Calculated properties

Task: estimate the PBEsol ΔSCF on r²SCAN+rVV10 geometries result for a surface Co atom (bonded to 7 Si, and to S of the adsorbate; 0.3 Å below the adsorbate-free surface's top heavy atom) beside intact adsorbed MeSH on CoSi2(111) without adsorbates, its outer trilayer consisting of one Co plane between two Si planes (areal coverage of 0.91 per square nanometer) (remark: its lab check passed, but had no case like this).
Answer: Co 2p3/2 relative binding energy (substrate line set to zero) -0.13 eV

Task: estimate the ωB97X-D3(BJ) result for gaseous c-C5HF7⁺ (doublet, cation of: 1,3,3,4,4,5,5-heptafluorocyclopentene).
Answer: stockholder (Hirshfeld) charge on the CH group 0.30 e, lowest Hirshfeld net atomic charge for carbon with no bonded hydrogen neighbour 0.15 e, most positive charge from Hirshfeld population analysis among carbon atoms carrying no hydrogen 0.26 e, lowest F Hirshfeld atomic charge -0.03 e, max. Hirshfeld charge on one F atom 0.11 e and Hirshfeld group spin population ρ_spin(CH) 0.48

Task: estimate the LAK on r²SCAN geometries result for an O atom (bonded to 3 In and 1 Ga at 1.92 to 2.41 Å) in reduced-density amorphous InGaZnO4 (ρ = 4.75 g cm⁻³) (non-defective cell, melt-quench realization 5) (remark: such values missed their lab check; a learned potential made the glass).
Answer: C_Q(¹⁷O) -2.76 MHz

Q: What does DFT (r2SCAN) give for a-InGaZnO (In:Ga:Zn = 4:2:3) with one O atom replaced by N (defect charge 0, three N–In bonds of 2.10, 2.14 and 2.16 Å) (remark: a learned potential made the glass)?
A: The q_Bader of that N is -1.11 e.

Q: What does PBEsol on r²SCAN+rVV10 geometries give for perovskite-phase SrTiO3 with 1 lanthanum and 1 sodium co-substituted for strontium in every 4 formula units (lowest-energy config. found, stress = 0, SG P1, pseudocubic a ≤ b ≤ c) (remark: not checked against measurements; its symmetry isn't settled)?
A: The ⟨Z*aa⟩ of Sr is 2.47 e, the average Sr Born charge Z* parallel to b is 2.48 e, the mean Born effective charge Z*cc of Sr is 2.60 e, the ⟨Z*aa⟩ of Na is 1.16 e, the average Na Born charge Z* parallel to b is 1.19 e and the mean Born effective charge Z*cc of Na is 1.19 e.

Q: What does ωB97X-D3(BJ) give for gaseous RhO(OH)2 (name: dihydroxooxorhodium)?
A: The net Hirshfeld charge on the Rh atom is 0.62 e, the Hirshfeld (stockholder) charge of the terminal O directly attached to the central Rh is -0.26 e, the Hirshfeld q(OH) per ligand is -0.18 e, the Hirshfeld spin on Rh is 0.53, the net Hirshfeld spin population at the lone O ligand of the central Rh is 0.47 and the Hirshfeld spin population per hydroxo ligand is 0.00.

Q: What does ωB97M-V//ωB97X-D3(BJ) give for gaseous Rh(CO)(N2) (name: carbonyl(dinitrogen)rhodium) (remark: not checked against measurements)?
A: The vertical ionization potential is 7.67 eV and the adiabatic ionization energy (AIE) is 7.52 eV.

Q: What does hybrid DFT (HSE06) give for Hg on Ga's site in β-Ga2O3 in C2/m (in its lowest form at each charge) (remark: the supercell may bias an open shell's anisotropy; not checked against measurements)?
A: The lowest principal value of the elastic dipole tensor for q = +1, EF = E_VBM (positive = expansive) is 8.4 eV, the second-largest principal value of the elastic dipole tensor Pij at q = +1 with the Fermi level at the valence band edge (positive sign for expansion) is 11.6 eV and the maximum eigenvalue of the elastic dipole tensor Pij for q = +1 and EF = E_VBM (positive = expansive) is 13.0 eV.

Q: What does HSE06 on r²SCAN+rVV10 geometries give for antipolar orthorhombic (Pbca) HfO2 with Be on 3.12% of the cation sites and compensating vacancies on 1.56% of the O sites (stress-free, one quasi-random Hf31BeO63 cell) (remark: not checked against measurements)?
A: The highest occupied electronic level measured from that of the polar Pca2_1 structure, with energies lined up at the anions is -0.04 eV and the CBO with respect to the polar Pca21 phase, aligned at the anions is -0.14 eV.

Q: What does scalar-relativistic CCSD(T) give for an isolated neutral Rh–Ba atom pair (lowest-lying state found, measured from the free-atom dissociation limit) (remark: not checked against measurements; less sure, as one determinant describes the pair poorly)?
A: The pair interaction energy at an interatomic distance of 0.7 Å is 1116.4 eV, the pair interaction energy at an interatomic distance of 2 Å is -2.177 eV and the pair interaction energy at an interatomic distance of 2.2 Å is -3.028 eV.

Task: estimate the RPBE//r²SCAN+rVV10 result for the removal of one surface atom as MoH2(g) on molybdenum (110) surface, bare before adsorption, with 28.6 × 10¹⁴ H atoms/cm² adsorbed (periodic surface cell, 0.84 nm² in area) (remark: not checked against measurements; a rebuilt layer, which a real surface needn't reach; an upper bound).
Answer: ΔE_removal at the most favorable site found, with any ligands drawn from the surface 4.89 eV

Task: estimate the PBE0-D3(BJ)/SMD//B3LYP-D4 with no outer waters and a literature proton hydration energy result for the aqueous half-reaction [Cu(C2H4NO2)2(H2O)] + e⁻ ⇌ [Cu(C2H4NO2)2]⁻ + H2O (ligand, in any protonation state: glycinate) (remark: the same calculation in ωB97M-V/SMD missed its lab check; the method's mean absolute error on like measurements is 0.38 V).
Answer: standard potential E° vs. SHE -0.46 V

Task: estimate the ωB97X-D3(BJ) result for gaseous NCl2Br⁻ (doublet, much stretched, anion of: bromodichloroamine).
Answer: ω_harm (mode 1 of 6, numbered by increasing wavenumber) 82 cm^-1, ω_harm (mode 2 of 6, numbered by increasing wavenumber) 84 cm^-1, ω_harm (mode 3 of 6, numbered by increasing wavenumber) 180 cm^-1, ω_harm (mode 4 of 6, numbered by increasing wavenumber) 323 cm^-1, ω_harm (mode 5 of 6, numbered by increasing wavenumber) 649 cm^-1 and ω_harm (mode 6 of 6, numbered by increasing wavenumber) 705 cm^-1

Q: What does DFT (r2SCAN) give for the nitrogen self-interstitial adjacent to a silicon-for-gallium substitution (N_i–Si_Ga) in wurtzite gallium nitride in P63mc, #186 (charge 0, Cs symmetry, local vibrational mode: the 2nd highest of 11)?
A: The harm. freq. is 950 cm^-1, the harmonic wavenumber after ¹⁴N → ¹⁵N isotopic substitution at the defect N atom is 931 cm^-1, the harmonic wavenumber for ²⁸Si → ³⁰Si isotopic substitution at the Si atom of the defect is 947 cm^-1 and the harmonic LVM frequency (¹⁵N instead of ¹⁴N on one atom 1.45 Å away from the defect nitrogen) is 943 cm^-1.

Task: estimate the DFT (r2SCAN) result for Cl at the Σ9 symmetric tilt grain boundary with [1-10] tilt axis and (221) habit plane in fcc Cu (one Cu atom replaced by solute per 0.77 nm² of GB, 3.4 Å from the boundary plane) (remark: this method missed its lab check).
Answer: dopant or impurity segregation energy, bulk Cu substitutional site as zero (negative if trapped) -0.08 eV

Q: What does HSE06 on r²SCAN geometries give for an O atom (bonded to 1 In, 1 Ga and 2 Zn; 2.77 Å from the defect) at an O vacancy (charge +2; the missing O was bonded to 2 In and 1 Ga; nearest metals In at 2.2 Å, In at 2.5 Å, Ga at 3.0 Å, Ga at 3.1 Å and In at 3.3 Å) in amorphous 3:1:2 indium-gallium-zinc oxide (remark: such values missed their lab check; a learned potential made the glass; includes a lasting rearrangement of the glass)?
A: The C_Q(¹⁷O) is -2.98 MHz.

Q: What does HSE06 on r²SCAN+rVV10 geometries give for a 5-layer stack of WS2 in AbA CaC AbA BcB CaC stacking (bottom-up stacking notation, uppercase anions) (remark: not checked against measurements)?
A: The atom-averaged electrostatic potential of layer 2 minus that of layer 1 (counting from the bottom) is 54.2 mV, the atom-averaged electrostatic potential of layer 3 minus that of layer 2 (counting from the bottom) is -48.9 mV, the atom-averaged electrostatic potential of layer 4 minus that of layer 3 (counting from the bottom) is -49.7 mV and the atom-averaged electrostatic potential of layer 5 minus that of layer 4 (counting from the bottom) is -54.6 mV.

Q: What does r²SCAN+rVV10 give for the Wulff shape of antipolar orthorhombic (Pbca) Hf0.5Zr0.5O2 (long axis a, with water at a chemical potential of -1.0 eV from a free molecule's energy at 0 K, built from the faces (001), (010), (011), (100), (201), (210), (211)) (remark: not checked against measurements)?
A: The area share of the (210) faces is 0.0 %.

Q: What does optB88-vdW//rev-vdW-DF2 give for Rh(C2H5)F5(a) → RhF5(a) + C2H5(a) on the rhodium (111) surface (remark: the same calculation in rev-vdW-DF2 missed its lab check; a much lower path may exist)?
A: The activation barrier relative to the adsorbed reactant is 1.37 eV.

Task: estimate the transition-state theory on r²SCAN+rVV10 result for tetrakis(dimethylamido)molybdenum adsorbed on a full inhibitor layer of acetylacetone (enol) (bound by Hacac → C5H7O2* + ½ H2; 3.4 per nm²) on clean TiN (100) facet (A = 1.78 nm², P = 10 Pa) (remark: not checked against measurements; its electronic state is in doubt; with estimated vibrations).
Answer: base-10 logarithm of the equilibrium fractional coverage of the intact adsorbate at 250 °C, without reactions -10.2

Q: What does r²SCAN+rVV10 give for a single Ag adatom on bare MgO(100) (unreacted with the surface) (remark: this method missed its lab check)?
A: The −E_ads, relative to the free atom (positive for stable adsorption) is 0.75 eV.

Q: What does rev-vdW-DF2 with spin-orbit coupling give for the Ga2S3/Ga2S3 bilayer with α-In2Se3-type layers, octahedral sides outward and stacking sequence AcBbA BcCaB (bottom-up stacking notation, uppercase anions) (remark: not checked against measurements)?
A: The change in average atomic-site electrostatic potential from the bottom layer to the top layer is -13.0 mV.

Q: What does DFT (r2SCAN) give for O at an interstitial site in amorphous In-Ga-Zn oxide (In:Ga:Zn = 1:4:1 at. ratio) (at a site where it rests at charge 0 as a peroxide ion, with O bonded to Ga at 1.85 Å, and O bonded to Ga at 1.87 Å, Ga at 2.26 Å, Fermi level at the conduction band minimum, against ½O2) (remark: a learned potential made the glass; not checked against measurements, and a related check on crystals missed; a single hole may be bound too weakly; one site in one model; includes a lasting rearrangement of the glass; a lower form of another sort isn't counted)?
A: The formation energy at charge -1 is -0.14 eV.

Task: estimate the harmonic transition-state theory on optB88-vdW//rev-vdW-DF2 result for scission of surface-bound CCC into surface-bound C2 and a carbon adatom on the Co/Si termination of CoSi(100) (remark: the same calculation in rev-vdW-DF2 missed its lab check on barriers).
Answer: log10 of the forward rate constant in s⁻¹ at 200 °C -0.3, log10 of the forward rate constant in s⁻¹ at 300 °C 2.1 and log10 of the forward rate constant in s⁻¹ at 400 °C 3.7

Q: What does DFT (r2SCAN) give for an O atom (bonded to 3 In and 1 Zn at 2.03 to 2.38 Å) in amorphous 2:1:1 indium-gallium-zinc oxide (non-defective cell, melt-quench realization 2) (remark: such values missed their lab check; a learned potential made the glass)?
A: The C_Q(¹⁷O) is 1.96 MHz and the EFG asymmetry parameter η is 0.16.

Task: estimate the DFT (r2SCAN) result for a silicon-for-nitrogen substitution (Si_N) in wurtzite aluminum nitride in P63mc, #186 (remark: this charge state isn't settled).
Answer: net atomic charge of Si from Bader analysis, defect charge state +2 -1.13 e

Q: What does ωB97M-V/SMD//B3LYP-D4 give for aqueous Si–N cleavage of the Si(OH)3-NH2 cluster model of SiN_x with water as the reactant and H3PO4 as the promoter (extra explicit waters: 3, etchant: 1 M, mechanism: associative) (remark: this method missed its lab check; the change with temperature is unreliable; ωB97M-V's Si-N barriers are far below those from measured etch rates)?
A: The Gibbs free energy barrier at 80 °C (largest rise from the reactants or any preceding minimum, including off-path minima) is 50.3 kJ mol⁻¹, the log₁₀(k_TST/s⁻¹) per bond (80 °C, [etchant] = 1 M) is 5.4, the Gibbs free energy barrier at 160 °C (largest rise from the reactants or any preceding minimum, including off-path minima) is 51.0 kJ mol⁻¹ and the log₁₀(k_TST/s⁻¹) per bond (160 °C, [etchant] = 1 M) is 6.8.

Task: estimate the LC-ωPBE-D3(BJ)/SMD//B3LYP-D4 with no outer waters result for the aqueous equilibrium [Ga(H2O)6]³⁺ + P2O7⁴⁻ ⇌ [Ga(HP2O7)(OH)(H2O)3]⁻ + 2 H2O (ligand, in any protonation state: pyrophosphate) (remark: the same calculation in ωB97M-V/SMD missed its lab check; the method's mean absolute error on like measurements is 8.8 log units).
Answer: decadic logarithm of the complexation constant at 25 °C 48.1

Task: estimate the ωB97M-V//r²SCAN+rVV10 result for the reaction O-H* + Zr(NMe2)4 → O-Zr(NMe2)3* + HNMe2 (first ligand exchange) on hydroxylated monoclinic ZrO2(001), with 7.5 bridging OH per nm² (1.07 nm² cell) (remark: not checked against measurements).
Answer: energy change from the separated reactants to the separated products, at the energetically preferred site found -3.05 eV

Task: estimate the RPBE//rev-vdW-DF2 result for the reaction Ru(cymene)(tmm)(g) + 7/2 chd(g) → Ru(s) + 35/6 C6H6(g) + 13/2 H2(g) (chd: 1,3-cyclohexadiene, cymene: p-cymene, tmm: trimethylenemethane) (remark: this method missed its lab check, putting depositions too far uphill).
Answer: electronic energy change of the reaction, ΔE -0.98 eV, ΔG_rxn (200 °C, each gas at 1 bar) -6.82 eV, ΔG_rxn (300 °C, each gas at 1 bar) -7.75 eV and ΔG_rxn (400 °C, each gas at 1 bar) -8.70 eV

Q: What does DFT-PBEsol give for polar orthorhombic (Pca21) Hf0.5Zr0.5O2 with Ti on 12.5% of the cation sites (stress-free, one quasi-random Hf14Zr14Ti4O64 cell) (remark: not checked against measurements)?
A: The a-axis lattice parameter is 5.225 Å, the b-axis lattice constant is 4.992 Å and the c lattice parameter is 5.029 Å.

Task: estimate the r²SCAN on PBEsol geometries result for a random distribution of interstitial hydrogen in scandium trialuminide (Al3Sc) in Pm-3m, #221 (defect-to-lattice-site ratio 12.0:100, DFT site search used to set the initial position) (remark: the interstitials may not be on their most stable site).
Answer: approximate Sc share of the projected DOS at the Fermi level 64 %, approximate Al share of the projected DOS at the Fermi level 35 % and approximate H share of the projected DOS at the Fermi level 1 %